DFT results

the (110) L21 ScPd2In surface (4.6-Å-thick slab) was studied in PET-OMAD-S (machine-learned potential), where its surface energy per unit area equals 1.18 J/m^2.

Within LDA, the (010) surface of WPt2 (Immm) (5.9 Å film) (remark: doubtful: it includes the strain energy of another functional's geometry) is found to have a surface energy per unit area of 3.51 J/m^2.

Within rVV10, the (101) Ni2TlSe2 surface (I4/mmm, No. 139) (7.3-Å-thick slab) (remark: doubtful: it includes the strain energy of another functional's geometry) is found to have a surface energy per unit area of 0.58 J/m^2.

the (010) YPd6Zn5 surface (Cmmm, No. 65) (12.3-Å-thick slab) was studied in PET-MAD-S 1.6 (machine-learned potential), where its surface energy per unit area equals 1.36 J/m^2.

Within PET-OMat-S (machine-learned potential), the (11-20) CaHg2 surface (P6/mmm, No. 191) (12.2-Å-thick slab) is found to have a surface energy per unit area of 0.54 J/m^2.

Within EAM (force field), the (10-11) mu-phase Ta6Ni7 surface (12.3-Å-thick slab) is found to have a surface energy per unit area of 2.35 J/m^2.

the (10-10) YNi2Ge surface (P6_3/mmc, No. 194) (7.0-Å-thick slab) was studied in HSE06 (remark: doubtful: it includes the strain energy of another functional's geometry), where its surface energy per unit area equals 1.92 J/m^2.

Within r2SCAN, the (010) surface of CuAlSSe (Cc) (3.8 Å film) is found to have a surface energy per unit area of 0.45 J/m^2.

The (10-10) surface of Sr2CaAg3 (P-3m1) (9.3 Å film) was studied in SOGGA (remark: doubtful: it includes the strain energy of another functional's geometry), where its surface energy per unit area equals 0.69 J/m^2.

the (110) Sr2P2O7 surface (C2/m, No. 12) (5.7-Å-thick slab) was studied in r²SCAN+D3(BJ)-ATM, where its surface energy per unit area equals 0.80 J/m^2.

Within LDA, the (11-20) surface of CsNaHgF6 (P312) (11.8 Å film) (remark: doubtful: it includes the strain energy of another functional's geometry) is found to have a surface energy per unit area of 0.33 J/m^2.

Within PET-OMat-S (machine-learned potential), the (10-11) Ba4Au3 surface (R-3m, No. 166) (9.4-Å-thick slab) is found to have a surface energy per unit area of 0.28 J/m^2.

Within r2SCAN, the (001) W6Mo surface (Fmmm, No. 69) (15.6-Å-thick slab) is found to have a surface energy per unit area of 3.55 J/m^2.

the (001) AuBiTe surface (P2_13, No. 198) (3.4-Å-thick slab) was studied in HSE12s (remark: doubtful: it includes the strain energy of another functional's geometry), where its surface energy per unit area equals 0.13 J/m^2.

The (001) surface of Ni3Al (Pmmn) (4.3 Å film) was studied in HSEsol (remark: doubtful: it includes the strain energy of another functional's geometry), where its surface energy per unit area equals 2.25 J/m^2.

the (110) Pd4AgO8 surface (C2/m, No. 12) (10.4-Å-thick slab) was studied in AM05 (remark: doubtful: it includes the strain energy of another functional's geometry), where its surface energy per unit area equals 0.96 J/m^2.

the (001) Ti2NbPt3 surface (Imma, No. 74) (17.7-Å-thick slab) was studied in PET-OMat-S (machine-learned potential), where its surface energy per unit area equals 2.19 J/m^2.

The (110) surface of Y2ZnIn (Fm-3m) (7.7 Å film) was studied in r2SCAN, where its surface energy per unit area equals 1.06 J/m^2.

Within r2SCAN, the (110) surface of NbW2Si6 (I4/mmm) (4.5 Å film) is found to have a surface energy per unit area of 2.24 J/m^2.

Within MEAM (force field), the (110) Pd5Cu4 surface (I4/mmm, No. 139) (22.7-Å-thick slab) is found to have a surface energy per unit area of 1.62 J/m^2.

the (100) Au3In4Sn2 surface (I-4m2, No. 119) (7.0-Å-thick slab) was studied in PET-OMat-S (machine-learned potential) (remark: doubtful: the cell's symmetry or starting geometry may have kept it from a lower structure), where its surface energy per unit area equals 0.44 J/m^2.

Within r2SCAN, the (100) Ca2IrPdZn surface (Imm2, No. 44) (6.2-Å-thick slab) is found to have a surface energy per unit area of 1.23 J/m^2.

the (100) Hf2PdGe2 surface (P4/mbm, No. 127) (9.8-Å-thick slab) was studied in HSE06 (remark: doubtful: it includes the strain energy of another functional's geometry), where its surface energy per unit area equals 1.92 J/m^2.

Within LDA, the (001) Ca3Ir2Zn3 surface (Cmcm, No. 63) (14.8-Å-thick slab) (remark: doubtful: it includes the strain energy of another functional's geometry) is found to have a surface energy per unit area of 1.30 J/m^2.